Co67Fe11Zr11B11 glass (at.%) by r²SCAN (remark: a learned potential made the glass; the density missed its lab check) => mean coordination by solid-angle shells 12.280, mean bond length by solid-angle shells 2.552 Å
Fe48Y19Co17Ga16 glass (at.%) by r²SCAN (remark: a learned potential made the glass; the density missed its lab check) => mean coordination by solid-angle shells 12.005, mean bond length by solid-angle shells 2.782 Å
Co64Nb14P22 glass (at.%) by r²SCAN (remark: a learned potential made the glass; the density missed its lab check) => mean coordination by solid-angle shells 12.010, mean bond length by solid-angle shells 2.551 Å
amorphous Fe72B20Ta8 by r²SCAN (remark: a learned potential made the glass; the density missed its lab check) => mean coordination by solid-angle shells 12.210, mean bond length by solid-angle shells 2.504 Å
Fe65Sc11P18C6 glass (at.%) by r²SCAN (remark: a learned potential made the glass; the density missed its lab check) => mean coordination by solid-angle shells 11.585, mean bond length by solid-angle shells 2.598 Å
Co67Hf19Ni9Al5 glass (at.%) by r²SCAN (remark: a learned potential made the glass; the density missed its lab check) => mean coordination by solid-angle shells 12.190, mean bond length by solid-angle shells 2.623 Å
Ir39Ti33Zr28 glass (at.%) by r²SCAN (remark: a learned potential made the glass; the density missed its lab check) => mean coordination by solid-angle shells 12.357, mean bond length by solid-angle shells 2.936 Å
Co68Zr17B15 glass (at.%) by r²SCAN (remark: a learned potential made the glass; the density missed its lab check) => mean coordination by solid-angle shells 11.993, mean bond length by solid-angle shells 2.55 Å